Computed values

| formula | case | functional | result |
|---|---|---|---|
| the gas-phase oxidative addition Rh(acac)(cod) + Si2H6 → Rh(SiH3)2(acac)(cod) | acac: acetylacetonate, cod: 1,5-cyclooctadiene | ωB97X-D3(BJ) | singlet TS entropy relative to isolated reactants (T = 298 K, p = 1 bar) -181.0 J/(mol K); ZPE correction to the singlet barrier height measured from the isolated reactants 7.9 kJ/mol |
| the gas-phase abstraction MoH2Cp2 + OH → MoHCp2 + H2O | - | ωB97X-D3(BJ) | ΔS‡ (298 K, 1 bar, doublet path, vs. separated reactants) -123.2 J/(mol K); zero-point energy correction to the activation enthalpy from separated reactants (doublet pathway) 5.4 kJ/mol |
| insertion reaction SiCl(CH3)3 + SiCl2 → CH3SiCl(CH3)SiCl2CH3 in the gas phase | - | ωB97X-D3(BJ) | singlet TS entropy relative to isolated reactants (T = 298 K, p = 1 bar) -182.7 J/(mol K); ZPE correction to the singlet barrier height measured from the isolated reactants 4.4 kJ/mol |
| gas-phase oxidative addition MoCp2 + CH4 → MoH(CH3)Cp2 | - | ωB97X-D3(BJ) | singlet TS entropy relative to isolated reactants (T = 298 K, p = 1 bar) -171.2 J/(mol K); ZPE correction to the singlet barrier height measured from the isolated reactants 6.4 kJ/mol |